DFT (r2SCAN) predicts that amorphous 76.5SiO2-18.5Al2O3-4.9Y2O3 (mol%) (remark: a learned potential made the glass) has an ε(0) of 5.77. r2SCAN with HSE06's shift gives amorphous Ge17Te63Se20 (remark: a learned potential made the glass) a n (λ = 1550 nm) of 4.066. DFT (r2SCAN) predicts that amorphous Si15Ge10Te40Se35 (remark: a learned potential made the glass) has an ε(0) of 12.1. DFT (r2SCAN) gives amorphous 67.1SiO2-22Al2O3-11ZrO2 (mol%) (remark: a learned potential made the glass) an ε(0) of 6.18. r2SCAN+rVV10 predicts that amorphous 46.8SnO2-31.9ZnO-14.9SiO2-6.4In2O3 (mol%) (remark: a learned potential made the glass) has a mass per unit volume of 5.775 g cm⁻³, a modulus of elasticity in tension of 103 GPa, an average coordination number of the cations of 5.09, a mean nearest-neighbour bond distance of 2.006 angstrom and a formation energy E_f of -1.90 eV atom⁻¹. DFT (r2SCAN) gives amorphous B20C12N18H50 (1.810 g/cc) (remark: a learned potential made the glass) an ε(0) of 4.69. DFT (r2SCAN) predicts that amorphous As23Se77 (remark: a learned potential made the glass) has an ε(0) of 8.90. DFT (r2SCAN) predicts that amorphous Fe73B15Ti12 (remark: a learned potential made the glass) has a mass per unit volume of 7.000 g cm⁻³, an average coordination number Z of 12.3, a mean nearest-neighbour bond distance of 2.538 angstrom and a formation energy E_f of -0.00743 eV atom⁻¹. r2SCAN with HSE06's shift predicts that amorphous Si52La24Ti17Ca7 oxide (remark: a learned potential made the glass) has a calculated Tauc gap of 4.72 eV and a n (λ = 633 nm) of 1.780. DFT (r2SCAN) gives amorphous Si0.53B0.39La0.08O0.792N0.648 (remark: a learned potential made the glass) an ε(0) of 6.78. DFT (r2SCAN) predicts that amorphous 80.2SiO2-11.4La2O3-8.4Al2O3 (mol%) (remark: a learned potential made the glass) has an ε(0) of 6.85. DFT (r2SCAN) predicts that amorphous 58In2O3-42Ga2O3 (mol%) (remark: a learned potential made the glass) has an ε(0) of 14.2.